According to DFT (r2SCAN), Y4MgRh (space group #216) has a principal component of the electric field gradient at the magnesium site of -0.18 ×10²¹ V/m², an asymmetry parameter of the electric field gradient at Mg of 0.00, a magnitude of e²qQ/h at the Mg site of 0.844 MHz, a maximum magnesium nuclear quadrupole resonance (NQR) frequency of 0.253 MHz, a principal component of the electric field gradient at the rhodium site of 11.3 ×10²¹ V/m² and an asymmetry parameter of the electric field gradient at Rh of 0.00.
At the DFT (r2SCAN) level, ScB2C (space group #55) shows a PDOS(E_F) of scandium 3d orbitals per eV per atom of Sc of 0.45, a PDOS(E_F) of boron 2p orbitals per eV per atom of B of 0.11 and a PDOS(E_F) of carbon 2p orbitals per eV per atom of C of 0.078.
According to DFT (r2SCAN), CsSbClF3 (space group #121) has a magnitude of e²qQ/h at the Cl site of 18.0 MHz and a maximum chlorine nuclear quadrupole resonance (NQR) frequency of 8.99 MHz.
According to r²SCAN+rVV10, Ba2CuSnS5 (space group #36) has a plasma frequency of 1.13 eV, an RMS Fermi velocity of 2.03 ×10⁵ m/s, a λ × ρ_0 of 80.0 ×10⁻¹⁶ Ω m², an ω_p,min of 0.52 eV, a largest principal plasma frequency of 1.82 eV and a product of bulk resistivity and mean free path (ρ_0λ) along the optimal axis of 32.9 ×10⁻¹⁶ Ω m².
According to DFT (r2SCAN), YPtZn4 (space group #63) has a density of states at the Fermi energy including spin-orbit interaction of 0.44 per eV per atom and an E_coh with spin-orbit coupling of 3.00 eV/atom.
At the DFT (r2SCAN) level, La3NiPd3 (space group Imm2) shows a PDOS(E_F) of lanthanum 5d orbitals per eV per atom of La of 0.85, a PDOS(E_F) of lanthanum 4f orbitals per eV per atom of La of 0.073, a PDOS(E_F) of nickel 3d orbitals per eV per atom of Ni of 0.51 and a PDOS(E_F) of palladium 4d orbitals per eV per atom of Pd of 0.16.
At the r²SCAN+rVV10 level, RbMgPdCl6 (space group #5) shows a Pd magnetic moment of 0.54 μ_B.
According to DFT (r2SCAN), Li2Sr3Tl (space group #164) has a CIELAB lightness L* of 79, a redness (a*) of -5, a colour coordinate b* of -2 and a C*_ab of 5.